Simulation summary

the gas-phase reaction Hacac → CH3C(O)CHCCH2 + H2O (Hacac: acetylacetone (enol)) was studied in transition-state theory on ωB97M(2)//PBE0-D3(BJ) with Lindemann falloff (remark: the same calculation in ωB97M-V missed its lab check on main-group rates), where its log10 of the first-order rate constant in s⁻¹ at 300 °C under 100 Pa of N$_{2}$ equals -21.6.

Within HSE06 hybrid DFT, Zn on Al's site in wurtzite AlN [P63mc] (net spin 1 μB at charge 0 and 0 μB at charge -1) is found to have a mass-weighted atomic displacement between the relaxed 0 and -1 charge states of 1.56 amu^½ Å and a maximum atomic displacement between charge states 0 and -1 of 0.16 angstrom.

the surface step CH$_{3}$C(C)C(C)CH$_{3}$* + O* → CH$_{3}$C(C)C(C)CH$_{2}$* + OH* on the (0001) face of ruthenium was studied in rev-vdW-DF2 (remark: not checked against measurements), where its ΔE of reaction with adsorbates at infinite separation equals 0.64 eV.

SiH3(NMe2) adsorbed on bare θ-TaN(0001), ending in Ta (undissociated, 1.12 molecules/nm²) was studied in r2SCAN+rVV10 (remark: the surface is metastable, as it has a lower form; at best metastable, as a reacted form is lower in r2SCAN+rVV10), where its surface distortion energy equals 0.16 eV, its adsorbate deformation energy equals 2.13 eV, its interaction energy of the deformed adsorbate and surface equals -6.25 eV and its E$_{c}$^nl contribution to E$_{ads}$ equals -0.56 eV.

An O atom (of a hydroxyl; neighbours Ga at 1.94 Å (which has 5 O), Ga at 1.97 Å (5 O); H at 0.968 Å; 0.97 Å from the defect) at interstitial H (charge +1; as a hydroxyl; nearest metals Ga at 2.4 Å, Ga at 2.5 Å, Ga at 3.0 Å, Ga at 3.3 Å and Ga at 3.4 Å) in amorphous Ga2O3 was studied in r2SCAN with a full core hole (remark: such values missed their lab check; a learned potential made the glass), where its O K-edge onset energy relative to that of the same atom in the defect-free cell equals 1.30 eV and its shift in the center of gravity of the O K-edge absorption relative to the same atom without the defect equals 0.26 eV.

Within r2SCAN with HSE06 band edges, substitutional B on the O site (B$_\text{O}$) in zirconium dioxide (ZrO$_{2}$) [Pca2$_{1}$] (4a site, nearest neighbours 4 Zr + 3 O, d$_{avg}$ = 2.35 Å) is found to have a zero-phonon line for hole capture in charge state +1 of 3.68 eV, a Franck–Condon shift for hole capture at charge +1 of 0.82 eV, a mean phonon energy of the q → q + 1 hole-capture transition with q = +1 of 70 meV, a S (Huang–Rhys, lower bound) for h⁺ capture at q = +1 of 11.6, a classical NMP hole-capture barrier (initial charge state +1) of 2.52 eV and a luminescence band width at 300 K for capture of a hole by the defect with charge +1 of 0.60 eV.

BaTiO$_{3}$ perovskite (biaxially strained (001) film, ε = -2%, space group P4mm, pseudo-cubic frame with a ≤ b) was studied in PBEsol on r2SCAN+rVV10 geometries (remark: this method missed its lab check), where its electronic dielectric constant along a equals 6.33, its high-frequency relative permittivity ε$_{∞}$ in the b direction equals 6.33 and its optical permittivity ε$_{∞}$ along c equals 5.42.

Within HSE06 hybrid DFT, interstitial Pt (Pt$_\text{i}$) in beta-silicon nitride (charge -1, spin 1/2, about C3h symmetry, nucleus: Si with 4 N at 1.76 to 1.78 Å, 2.58 Å from the atom with the most spin, mean of 3 alike) (remark: this charge is never the stable one; the isotropic part lacks core polarization) is found to have an eigenvalue of A(²⁹Si) closest to zero of 0.82 MHz, a median-magnitude eigenvalue of A(²⁹Si) of 9.09 MHz and a ²⁹Si principal hyperfine coupling constant of largest magnitude of 9.21 MHz.

A Ga atom (neighbours O at 1.83, 1.85 and 1.89 Å; nearest metal Ga at 2.90 Å; 1.66 Å from the defect) with the most spin in its sphere at an O vacancy (charge +1; the missing O was bonded to 2 Ga and 1 Zn; nearest metals Ga at 1.7 Å, Ga at 1.9 Å, Zn at 2.3 Å, Ga at 3.6 Å and In at 3.8 Å) in low-density a-InGaZnO$_{4}$ (ρ = 4.75 g/cm³) was studied in LAK on r2SCAN geometries (remark: a learned potential made the glass; this form is never the stable one in HSE06), where its s-orbital spin population in the atom's PAW sphere equals 0.053 electrons, its p-electron spin moment of the atom within its PAW sphere equals 0.064 electrons and its d-projected spin population within the atomic PAW sphere equals 0.015 electrons.

Within ωB97M-V//ωB97X-D3(BJ), the gas-phase dissociation ZnMe(OtBu)⁺ → Zn(OtBu) + CH3⁺ (remark: not checked against measurements) is found to have a ΔE$_{diss}$(0 K) of 4.30 eV.

Within RPBE//r2SCAN+rVV10, the etch reaction SnF4(s) + 2 HCl(g) → SnF2Cl2(g) + 2 HF(g) of bulk solid phase of SnF$_{4}$ [I4/mmm] (remark: only r2SCAN+rVV10 has a lab check's verdict) is found to have an overall energy of reaction per atom etched of -0.45 eV.

Within PBEsol on rescaled r2SCAN geometries, a free-standing 4.02 nm thick (100) film of titanium nitride (TiN) [Fm$\bar{3}$m] (19 ML thick) (remark: this method missed its lab check on elements' work functions) is found to have a work function Φ of 2.97 eV.